We ran r2SCAN+rVV10 on 1T'-WTe2 in No. 11 and found that its formation energy is -0.12 eV/atom. Measurements on WTe2 (Pmn21) find a formation enthalpy of -0.131 eV/atom (single crystal, 298.15 K, fluorine combustion calorimetry).
We ran r2SCAN on monoclinic LiPSeS2 in No. 12 and found that its formation energy is -0.63 eV/atom.
We ran r2SCAN on monoclinic GdAgSeS in No. 4 and found that its formation energy is -1.47 eV/atom.
We ran r2SCAN+U on monoclinic Pb2BiFeO6 in No. 12 and found that its formation energy is -1.28 eV/atom.